Computed values

| Compound | Case | Method | Remark | Monolayer thickness (from the uncoated surface's top atom to the molecules', not counting H) [Å] |
|---|---|---|---|---|
| pristine m-HfO2(001) | ordered monolayer of the thiol C12H23F3S (R-SH → RS* + H*, R = 12,12,12-trifluorododecyl, H* on a surface anion), 3.79 molecules per nm², 1 per cell | rev-vdW-DF2 | this kind of calculation missed its lab check | 12.3 |
| Si(100)-(2×1), with one H on each dimer atom | ordered monolayer of the alkyne C12H5F17 (Si-H* + R-C≡CH → Si-CH=CHR*, R = 1H,1H,2H,2H-perfluorodecyl), 3.38 molecules per nm², 2 per cell | rev-vdW-DF2 | this kind of calculation missed its lab check | 14.3 |
| bare Ir(111) surface | ordered monolayer of the thiol C18H38S (R-SH → RS* + ½ H2, R = octadecyl), 5.24 molecules per nm², 1 per cell | rev-vdW-DF2 | this kind of calculation missed its lab check | 24.5 |
| (0001)-oriented β-Si3N4 functionalized with OH (6.0 nm⁻²) and NH (6.0 nm⁻²) | ordered monolayer of the silanetriol C18H40O3Si (O-H* + R-Si(OH)3 → O-Si(OH)2R* + H2O, R = octadecyl), 4 molecules per nm², 2 per cell | rev-vdW-DF2 | this kind of calculation missed its lab check; the silanes aren't cross-linked | 18.7 |
| bare Cu2O(111) | ordered monolayer of the amine C10H6F17N (R-NH2 → RNH2*, R = 1H,1H,2H,2H-perfluorodecyl), 3.23 molecules per nm², 1 per cell | rev-vdW-DF2 | this kind of calculation missed its lab check; a non-stoichiometric surface may be more stable; includes a rearrangement of the surface | 12.2 |
| bare Cu(111) | ordered monolayer of the thiol C11H22S (R-SH → RS* + ½ H2, R = undec-10-enyl), 4.55 molecules per nm², 1 per cell | rev-vdW-DF2 | this kind of calculation missed its lab check; without the metal adatoms that real thiolates bind | 13.2 |
| bare Mo(110) surface | ordered monolayer of the phosphonic acid C12H11O3P (R-PO(OH)2 → RPO3H* + ½ H2, R = biphenyl-4-yl), 3.58 molecules per nm², 1 per cell | rev-vdW-DF2 | this kind of calculation missed its lab check | 9.8 |
| silanol-terminated alpha-quartz SiO2(0001) (9.7 OH nm⁻², all geminal) | ordered monolayer of the aminosilane C6H17NSi (O-H* + R-SiMe2(NMe2) → O-SiMe2R* + HNMe2, R = ethyl), 1.95 molecules per nm², 2 per cell | rev-vdW-DF2 | this kind of calculation missed its lab check | 2.8 |
| bare W(110) surface | ordered monolayer of the phosphonic acid C12H27O3P (R-PO(OH)2 → RPO3* + H2, R = dodecyl), 3.54 molecules per nm², 1 per cell | rev-vdW-DF2 | this kind of calculation missed its lab check | 12.8 |
| pristine α-Al2O3(0001) | ordered monolayer of the carboxylic acid C19H38O2 (R-COOH → RCOO* + H*, R = octadecyl, H* on a surface anion), 5.11 molecules per nm², 1 per cell | rev-vdW-DF2 | this kind of calculation missed its lab check | 23.5 |
| bare anatase TiO2(101) | ordered monolayer of the thiol C4H10S (R-SH → RS* + H*, R = butyl, H* on a surface anion), 2.58 molecules per nm², 1 per cell | rev-vdW-DF2 | this kind of calculation missed its lab check; protons moved, so the layer isn't quite the equation's product | 3.7 |
| bare Ta(110) surface | ordered monolayer of the phosphonic acid C8H19O3P (R-PO(OH)2 → RPO3H* + ½ H2, R = octyl), 3.72 molecules per nm², 2 per cell | rev-vdW-DF2 | this kind of calculation missed its lab check | 10.0 |
| bare monoclinic ZrO2(-111) | ordered monolayer of the carboxylic acid C3H6O2 (R-COOH → RCOO* + H*, R = ethyl, H* on a surface anion), 4.51 molecules per nm², 2 per cell | rev-vdW-DF2 | this kind of calculation missed its lab check | 3.6 |
| bare Au(111) surface | ordered monolayer of the carboxylic acid C13H26O2 (R-COOH → RCOO* + ½ H2, R = dodecyl), 3.92 molecules per nm², 2 per cell | rev-vdW-DF2 | this kind of calculation missed its lab check; without the herringbone reconstruction | 12.9 |
| bare Ag(111) | ordered monolayer of the phosphonic acid C12H27O3P (R-PO(OH)2 → RPO3H* + ½ H2, R = dodecyl), 3.47 molecules per nm², 1 per cell | rev-vdW-DF2 | this kind of calculation missed its lab check | 12.4 |
| bare TiN(100) | ordered monolayer of the phosphonic acid C10H6F17O3P (R-PO(OH)2 → RPO3H* + ½ H2, R = 1H,1H,2H,2H-perfluorodecyl), 3.74 molecules per nm², 2 per cell | rev-vdW-DF2 | this kind of calculation missed its lab check | 16.4 |
| bare Ru(0001) | ordered monolayer of the thiol C10H5F17S (R-SH → RS* + ½ H2, R = 1H,1H,2H,2H-perfluorodecyl), 2.65 molecules per nm², 1 per cell | rev-vdW-DF2 | this kind of calculation missed its lab check | 11.8 |
| 4H-SiC(0001), with one OH on each top Si atom | ordered monolayer of the silanetriol C12H28O3Si (O-H* + R-Si(OH)3 → O-Si(OH)2R* + H2O, R = dodecyl), 3.49 molecules per nm², 2 per cell | rev-vdW-DF2 | this kind of calculation missed its lab check; on the hexagonally stacked one of this polytype's two terraces; the silanes aren't cross-linked | 12.1 |
| bare Pt(111) surface | ordered monolayer of the thiol C4H10S (R-SH → RS* + ½ H2, R = butyl), 4.28 molecules per nm², 2 per cell | rev-vdW-DF2 | this kind of calculation missed its lab check | 5.8 |
| bare Co(0001) surface | ordered monolayer of the sulfonic acid C8H18O3S (R-SO3H → RSO3* + ½ H2, R = octyl), 4.76 molecules per nm², 1 per cell | rev-vdW-DF2 | this kind of calculation missed its lab check | 11.5 |